crystal & symmetry & case & method & remark & result \\
\hline
rutile GeO2 & P42/mnm & vanadium (V, which isn't a vacancy) on Ge's site & r2SCAN with HSE06 band edges & such peaks were too low in GaN; this method missed its lab check on levels & peak emission energy Eem for electron capture at charge +1 (if radiative) 1.70 eV \\
amorphous SiO2 with 4.1 × 10¹⁴ F atoms/cm² & - & etch step (*O)SiF3 + HF(g) + HF(g) → *OH + HF(g) + SiF4(g) (HF breaking the last Si-O back bond, with a second HF as the proton's relay; once the site has reacted with 2 HF), at the silicon atom originally bound to fluorine at 1.56, 1.57 and 1.57 Å and to oxygen at 1.60 Å, with the 1.60 Å bond being cleaved, 1.45 nm² slab model & rev-vdW-DF2//r2SCAN+rVV10 & not checked against measurements; one patch of a glass that a learned potential made; one site of one small amorphous model; the surface is metastable, as it has a lower form & pre-reaction coadsorption energy of the two molecules (negative values indicate binding) -0.98 eV; ΔE_rxn with reactants and products at infinite separation -0.10 eV; energy change on forming the adsorbed products from the separated reactants -0.49 eV; desorption energy E_des of both gas-phase products 0.39 eV \\
pristine Ir(111) & - & band of the rock of CH2 bonded to C and Ir (mixed with the rock of CH3 bonded to C; 2 modes per cell) at the reacting site after the step ZnEt* → Zn* + Et* (earlier: ZnEt2 dissociates at its bond to Et), simulation cell of 1.0 nm² & rev-vdW-DF2 & not checked against measurements; the product may have lower forms & IR intensity per cell with the field normal to the surface 0.0 km/mol \\
Si2H6 on Ru/Si-terminated RuSi(110) (CsCl type) with 7.2 Cl/nm² precoverage & - & A = 0.97 nm² & optB88-vdW//rev-vdW-DF2 & the same calculation in rev-vdW-DF2 missed its lab check on clean surfaces; the surface itself rearranges; the layer rearranges into a higher form than its reference, and a lower one may exist & E_ads (negative if bound) -1.69 eV \\
a single Pt adatom at a B step (with a triangular microfacet) of Ag(111) & - & - & transition-state theory on r2SCAN+rVV10 & this method missed its lab check on barriers; the adatom is metastable, as it's lower once it enters or rearranges the surface & hopping rate per path along the step edge, at its foot, at 25 °C 1200 s⁻¹; hopping rate per path along the step edge, at its foot, at 100 °C 84000 s⁻¹; hopping rate per path along the step edge, at its foot, at 250 °C 1e+07 s⁻¹; hopping rate per path along the step edge, at its foot, at 400 °C 1.5e+08 s⁻¹ \\
m-HfO2(001)/a-SiO2 heterostructure & - & Hf atom (bonded to 6 O at 2.02 to 2.24 Å; 2.1 Å from the defect's centre; 4.0 Å into the monoclinic HfO2 from the interface) at an O vacancy (charge -1; spin moment 1 μB; 2.5 Å into the monoclinic HfO2 from the interface) in a stack & PBEsol ΔSCF on HSE06 geometries & atoms' shifts narrowly missed their lab check; one small model of the interface; includes a move of the unpaired electrons, which photoemission may not show; the frozen core made Hf's shifts 21% too large in test molecules & contribution of final-state screening to the hafnium 4f XPS shift compared with the same atom without the defect -0.64 eV \\
interstitial H atom near the interface of a Si3N4 layer on Si(001) & - & distance to interface 1 = 0.4 Å, in a-Si3N4, CN(N) = 1 at q = +1, CN(Si) = 1 at q = -1 & HISS & one site in one model; one charge is only metastable; its rebonding leaves an atom further out short of a bond; its depth differs with its charge; the same calculation in HSE06 missed its lab check & energy of the +1/0 charge transition level above the valence-band maximum of silicon 1.90 eV \\
gaseous ZrCp(OH)2 & - & name: (cyclopentadienyl)dihydroxozirconium & binary-encounter-Bethe (BEB) theory on G0W0 levels//ωB97X-D3(BJ) & not checked against measurements & σ_ion (total, electron impact, 50 eV) 20.7 Å²; σ_ion (total, electron impact, 70 eV) 21.8 Å²; σ_ion (total, electron impact, 100 eV) 21.2 Å²; σ_ion (total, electron impact, 200 eV) 16.9 Å²; σ_ion (total, electron impact, 500 eV) 10.0 Å²; σ_ion (total, electron impact, 1000 eV) 6.09 Å² \\
reaction Al(N(CH3)2)3* → Al(N(CH3)2)2* + N(CH3)2* on Al-terminated RuAl(100) precovered with 2.5 (Cp) per nm² & - & A = 1.61 nm² & rev-vdW-DF2 & this method missed its lab check on clean surfaces' barriers & activation energy from the adsorbed reactant 0.90 eV \\
rutile (TiO2) & - & Pt dopant on a Ti site (PtTi), spin-polarized, total moment 0 μB at charge state 0 and 1 μB at charge state -1 & HSE06 & depends on the cell's size; such values missed their lab check & relaxation energy in charge state 0, from the equilibrium geometry of charge state -1 0.82 eV; Huang–Rhys factor in charge state 0, starting from the geometry of charge state -1 21; effective phonon frequency ħΩ for charge state 0 in the 0/-1 configuration coordinate diagram 31 meV; effective phonon frequency ħΩ for charge state -1 in the 0/-1 configuration coordinate diagram 25 meV \\
wurtzite-type Zn0.67Mg0.33O containing 2.08 at.% substitutional selenium on an anion basis & - & zero stress, single Zn32Mg16O47Se SQS, lowest-energy unconstrained switching path found, 48 f.u. reversed & HSE06 on r2SCAN+rVV10 geometries & not checked against measurements & barrier height for polarization switching 53.7 meV per formula unit \\
ordered Mg0.125Zn0.875Se & F-43m, no. 216 & Sc dopant on a Mg site (ScMg), ordered alloy & DD-RSH-CAM & less sure for a partly filled d or f shell; this method missed its lab check & E(+1/0) - E_VBM 3.03 eV; E_CBM - E(+1/0) 0.17 eV \\
amorphous oxide of Ga and Zn in the atomic ratio 2:1 & - & Zn atom (bonded to 4 O; 2.69 Å from the defect) at interstitial H (charge -1; as a hydroxyl; nearest metals Ga at 2.4 Å, Zn at 2.7 Å, Ga at 2.8 Å, Ga at 3.0 Å and Ga at 3.0 Å) & r2SCAN & not checked against measurements; a learned potential made the glass; metals trap two of the electrons; without the cell's charged background, about 0.2 eV higher per unit of positive charge; with the core hole its sign may differ & initial-state Zn 1s core-level shift (CLS) from the mean Zn binding energy in the defect-free film -0.30 eV; initial-state zinc 1s core-electron binding energy minus that of the same atom without the defect -0.13 eV \\
amorphous form of InGaZnO4 & - & O atom (neighbours Ga at 1.94 Å (which has 5 O), Zn at 2.14 Å (5 O), In at 2.17 Å (5 O), In at 2.49 Å (3 O); 3.24 Å from the defect) at an O vacancy with one H 2.7 Å away (charge 0; as H on metal; the missing O was bonded to 1 In, 1 Ga and 1 Zn; the metals nearest to the vacant site are In at 2.0 Å, Zn at 2.1 Å, Zn at 2.3 Å, Zn at 3.1 Å and In at 3.2 Å) & LAK on r2SCAN geometries & not checked against measurements; a learned potential made the glass; the structure isn't a minimum in HSE06; it may ionize in a larger cell; this form is never the stable one in HSE06 & ¹⁷O isotropic hyperfine coupling constant -41.5 MHz; smallest-magnitude ¹⁷O A-tensor principal component -34.9 MHz; ¹⁷O hyperfine principal value (intermediate in magnitude) -35.2 MHz; ¹⁷O hyperfine principal value (largest in magnitude) -54.3 MHz \\
INT2 for Si–O bond cleavage in Si(OH)F2-OSiH3 (SiO2 cluster model) by aqueous OH⁻ & - & 6 further explicit waters, etchant at 1 mol/L, associative path; at this point: adduct & ωB97M-V/SMD//B3LYP-D4 & - & Wiberg bond order between the central Si and the leaving O 0.67; IAO charge on the central Si atom 1.93 e; leaving-oxygen IAO charge -1.03 e \\
gaseous Ni(dmae)2⁻ & - & anion of: bis(2-dimethylaminoethoxo)nickel & ωB97M-V//ωB97X-D3(BJ) & - & spin multiplicity of the ground state 2 \\